DFT results

Ti-Sn compound Ti₂Sn (I4/mmm, No. 139), (001)-oriented surface, 13.5 Å thick film by r2SCAN+SOC -> density of states within about 0.2 eV of the Fermi level 1.577 states/eV per atom
Ir-In-Ga compound Ir₅InGa₄ (P4/mmm, No. 123), (101)-oriented surface, 11.8 Å thick film by PBEsol (remark: doubtful) -> density of states within about 0.2 eV of the Fermi level 0.457 states/eV per atom
Hf-Pt-Pd-Cu compound HfPtPdCu (I4̄m2, No. 119), (100)-oriented surface, 9.9 Å thick film by r²SCAN -> density of states within about 0.2 eV of the Fermi level 0.648 states/eV per atom
Ta-Ru-Al compound Ta₃Ru₄Al (P4/mmm, No. 123), (110)-oriented surface, 4.3 Å thick film by PBEsol -> density of states within about 0.2 eV of the Fermi level 0.724 states/eV per atom
Mo-Mn-Ga compound MoMn₂Ga (Fm3̄m, No. 225), (110)-oriented surface, 8.2 Å thick film by r²SCAN (remark: doubtful) -> density of states within about 0.2 eV of the Fermi level 0.556 states/eV per atom, spin polarisation near the Fermi level 10.64 %, largest spin moment on one atom 3.884 μB
hafnium tungsten silicide Hf₂WSi₂ (P4/mbm, No. 127), (100)-oriented surface, 16.5 Å thick film by MS-PBEl -> density of states within about 0.2 eV of the Fermi level 0.571 states/eV per atom
Mg-Ti-Pt compound Mg₄TiPt₅ (P4/mmm, No. 123), (110)-oriented surface, 6.2 Å thick film by r²SCAN -> density of states within about 0.2 eV of the Fermi level 0.466 states/eV per atom
orthorhombic SnTi₃, (110)-oriented surface, 15.0 Å thick film by r2SCAN+D3(BJ)+SOC -> density of states within about 0.2 eV of the Fermi level 1.094 states/eV per atom
Heusler SnPd₂Hf, (110)-oriented surface, 6.9 Å thick film by r²SCAN -> density of states within about 0.2 eV of the Fermi level 0.671 states/eV per atom
Mg7In2 (P-31m), (10-11) surface, 8.1 Å film by r²SCAN -> density of states within about 0.2 eV of the Fermi level 0.413 states/eV per atom
BaSr2Zn (P4/mmm) by r²SCAN -> density of states within about 0.2 eV of the Fermi level 1.100 states/eV per atom, mean Fermi velocity 3.247 10⁵ m/s
CaNi2In2 (I4/mmm), (100) surface, 6.5 Å film by v2-sregTM -> density of states within about 0.2 eV of the Fermi level 0.605 states/eV per atom
uranium germanide UGe₃ (Pm3̄m, No. 221), (111)-oriented surface, 4.8 Å thick film by mBEEF -> density of states within about 0.2 eV of the Fermi level 2.369 states/eV per atom
plutonium germanide PuGe₃ (Pm3̄m, No. 221) by HSE06 (remark: not the ground state) -> density of states within about 0.2 eV of the Fermi level 0.529 states/eV per atom, spin polarisation near the Fermi level 25.59 %, largest spin moment on one atom 4.767 μB
Ta2WC3 (I4/mmm), (110) surface, 8.8 Å film by r²SCAN -> density of states within about 0.2 eV of the Fermi level 0.420 states/eV per atom
Hf-Ag-Zn compound Hf₂AgZn₂ (P4/mbm, No. 127), (100)-oriented surface, 10.0 Å thick film by r²SCAN -> density of states within about 0.2 eV of the Fermi level 0.756 states/eV per atom
NiCaCN, film with its surfaces parallel to the (100) planes, thickness ≈ 9 Å, indices referred to the ordered cell, Sr substituted for the outermost Ca by MS-B86bl -> density of states within about 0.2 eV of the Fermi level 0.454 states/eV per atom
Mn-Au-Cu-Al compound MnAuCuAl (F4̄3m, No. 216) by PBEsol+SOC -> density of states within about 0.2 eV of the Fermi level 0.320 states/eV per atom, largest spin moment on one atom 3.509 μB, largest orbital moment on one atom, in size 0.019 μB
yttrium bismuth selenide YBiSe (P4/nmm, No. 129) by r²SCAN (remark: doubtful) -> density of states within about 0.2 eV of the Fermi level 0.018 states/eV per atom
Ba-Ir-Ga compound BaIrGa₂ (P6₃/mmc, No. 194), (101̄0)-oriented surface, 7.4 Å thick film by PBEsol -> density of states within about 0.2 eV of the Fermi level 0.998 states/eV per atom
barium gold gallium germanide BaAu₂GaGe (P4/nmm, No. 129), (100)-oriented surface, 9.2 Å thick film by r2SCAN+SOC -> density of states within about 0.2 eV of the Fermi level 0.549 states/eV per atom
Ti4InSiC2 (P-6m2), (11-20) surface, 4.6 Å film by vdW-DF2 -> density of states within about 0.2 eV of the Fermi level 0.732 states/eV per atom
Co-Pt-Ni compound CoPt₄Ni₄ (I4/mmm, No. 139), (100)-oriented surface, 7.9 Å thick film by r²SCAN -> density of states within about 0.2 eV of the Fermi level 0.791 states/eV per atom, spin polarisation near the Fermi level -62.32 %, largest spin moment on one atom 2.201 μB
ErPtSb (F-43m), (110) surface, 4.6 Å film by PBEsol -> density of states within about 0.2 eV of the Fermi level 2.839 states/eV per atom, spin polarisation near the Fermi level -81.27 %, largest spin moment on one atom 2.487 μB